Simulation summary

reduced-density amorphous InGaZnO₄ (ρ = 4.75 g cm⁻³), In atom (bonded to 5 O at 2.00 to 2.27 Å), quenched, defect-free, sample ID 5 | r2SCAN (remark: such values missed their lab check, which had only other elements; a learned potential made the glass) | C_Q (e²qQ/h) of ¹¹⁵In: -317 MHz | EFG tensor asymmetry: 0.06